First-principles data

gadolinium pyrosilicate (space group P2_1/c, #14), neutral vacancy on the Si sublattice by r2SCAN meta-GGA => net moment change per monovacancy (ΔM_vac) 0.00 μ_B
Ca14Ti13O38H3(OH) (space group Pm, #6), neutral vacancy on the Ti sublattice by r2SCAN+U => net moment change per monovacancy (ΔM_vac) 0.00 μ_B
MgZn7O8 (space group Cm, #8), neutral vacancy on the Zn sublattice by r2SCAN meta-GGA => net moment change per monovacancy (ΔM_vac) 1.98 μ_B
LuAP perovskite, neutral vacancy on the O sublattice by HSE06 hybrid DFT => net moment change per monovacancy (ΔM_vac) 0.00 μ_B
Nb36O37 (space group Cmmm, #65), neutral vacancy on the O sublattice by r2SCAN meta-GGA => net moment change per monovacancy (ΔM_vac) 0.00 μ_B
TaFeOsAl (space group F-43m, #216), neutral vacancy on the Fe sublattice by r2SCAN meta-GGA => net moment change per monovacancy (ΔM_vac) 0.00 μ_B
Ba2Mg2As2S (space group R-3m), neutral S vacancy by r2SCAN+rVV10 => net moment change per monovacancy (ΔM_vac) 0.95 μ_B
TaMoGaB3 (space group Cmcm, #63), neutral vacancy on the Ga sublattice by r2SCAN meta-GGA => net moment change per monovacancy (ΔM_vac) 0.00 μ_B
Sn3Ta7O20 (space group C2/c, #15), neutral vacancy on the O sublattice by r2SCAN meta-GGA => net moment change per monovacancy (ΔM_vac) -0.20 μ_B
YScN2 (space group Pna21), neutral N vacancy by r2SCAN meta-GGA => net moment change per monovacancy (ΔM_vac) 0.00 μ_B
Sr8CuNiFe2Ge4O24 (space group P4mm, #99), neutral vacancy on the O sublattice by r2SCAN meta-GGA => net moment change per monovacancy (ΔM_vac) 1.27 μ_B
TbAu2TlAs2 (space group P6_3/mmc, #194), neutral vacancy on the Tb sublattice by r2SCAN meta-GGA (remark: 4f moments left out) => net moment change per monovacancy (ΔM_vac) 0.00 μ_B
TaNbC (space group P2_1/m, #11), neutral vacancy on the C sublattice by r2SCAN meta-GGA => net moment change per monovacancy (ΔM_vac) 0.00 μ_B
Ba3Cd2As2S2 (space group R-3m, #166), neutral vacancy on the S sublattice by r2SCAN+rVV10 => net moment change per monovacancy (ΔM_vac) 0.91 μ_B
CaMgMo6S8 (space group P1, #1), neutral vacancy on the S sublattice by r2SCAN meta-GGA => net moment change per monovacancy (ΔM_vac) 0.00 μ_B
orthorhombic calcium zirconium oxide (space group Pnma, #62), neutral vacancy on the O sublattice by r2SCAN meta-GGA => net moment change per monovacancy (ΔM_vac) 0.00 μ_B
Li2MgSe2 (space group P4_2/nmc, #137), neutral vacancy on the Mg sublattice by r2SCAN+rVV10 => net moment change per monovacancy (ΔM_vac) 0.00 μ_B
IrMo2O6 (space group P42/mnm), neutral O vacancy by r2SCAN meta-GGA => net moment change per monovacancy (ΔM_vac) 0.00 μ_B
InTi4N5 (space group C2/m, #12), neutral vacancy on the In sublattice by r2SCAN meta-GGA => net moment change per monovacancy (ΔM_vac) 0.00 μ_B
LiBe2GaSe4 (space group I-4, #82), neutral vacancy on the Ga sublattice by r2SCAN meta-GGA => net moment change per monovacancy (ΔM_vac) 1 μ_B
Sc6Cu17Al7 (space group Fm-3m), neutral Cu vacancy by r2SCAN meta-GGA => net moment change per monovacancy (ΔM_vac) 0.00 μ_B
Ag2HgSnTe2S2 (space group C2, #5), neutral vacancy on the Ag sublattice by r2SCAN+rVV10 => net moment change per monovacancy (ΔM_vac) 0.00 μ_B
HgCd2ZnO4 (space group Pmn21), neutral Cd vacancy by r2SCAN meta-GGA => net moment change per monovacancy (ΔM_vac) 0.00 μ_B
HfTaPd6 (space group P6_3/mmc, #194), neutral vacancy on the Pd sublattice by r2SCAN meta-GGA => net moment change per monovacancy (ΔM_vac) 0.00 μ_B
Li2TiN2 (space group P-3m1), neutral N vacancy by r2SCAN meta-GGA => net moment change per monovacancy (ΔM_vac) 0.00 μ_B
delafossite LuAgO2, neutral vacancy on the O sublattice by r2SCAN meta-GGA => net moment change per monovacancy (ΔM_vac) 0.00 μ_B
LiBiNi30O32 (space group P4/mmm, #123), neutral vacancy on the Ni sublattice by r2SCAN+U => net moment change per monovacancy (ΔM_vac) 4 μ_B
Sr4CuSbTe3 (space group P6_3/mmc, #194), neutral vacancy on the Te sublattice by r2SCAN+rVV10 => net moment change per monovacancy (ΔM_vac) 0.00 μ_B
Mg3Sc10N12 (space group R3), neutral N vacancy by r2SCAN meta-GGA => net moment change per monovacancy (ΔM_vac) 3 μ_B
Sr14Ni7O27 (space group Immm), neutral O vacancy by r2SCAN+U => net moment change per monovacancy (ΔM_vac) 2.03 μ_B
Sc2ZrN2 (space group P-3m1), neutral N vacancy by r2SCAN+rVV10 => net moment change per monovacancy (ΔM_vac) 0.84 μ_B
tetra-auricupride (CuAu), neutral vacancy on the Cu sublattice by r2SCAN meta-GGA => net moment change per monovacancy (ΔM_vac) 0.00 μ_B